First-principles data

PET-OMat-S (machine-learned potential) predicts that the (10-11) surface of YNi6Ge6 in P6/mmm (7.7 Å film) has a surface energy σ of 1.10 J/m^2.
PET-MAD-S 1.6 (machine-learned potential) gives the (001) surface plane of Sr$_3$AgIn in Cmcm (8.5 Å thin film) a surface energy σ of 0.52 J/m^2.
PET-OMat-S (machine-learned potential) predicts that the (11$\bar{2}$0) surface plane of Mn$_2$ZnO$_6$ in P$\bar{3}$1m (9.6 Å thin film) has a surface energy σ of 1.03 J/m^2.
HSEsol predicts that the (110) surface of CaSn2S3 in I4/mmm (5.7 Å film) (remark: doubtful: it includes the strain energy of another functional's geometry) has a surface energy σ of 0.16 J/m^2.
DFT-r2SCAN predicts that the (010) surface of In4NP2As in Cm (4.0 Å film) has a surface energy σ of 0.51 J/m^2.
DFT-r2SCAN gives the (101) surface plane of Nb$_5$IrRh$_4$ in P4/mmm (8.4 Å thin film) a surface energy σ of 2.68 J/m^2.
WC predicts that the (100) surface plane of Pd$_2$NiF$_8$ in C2/m (13.4 Å thin film) (remark: not the ground state; doubtful: it includes the strain energy of another functional's geometry) has a surface energy σ of 0.83 J/m^2.
DFT-r2SCAN gives the (100) surface of LaZn3Si in I4mm (6.2 Å film) a surface energy σ of 1.25 J/m^2.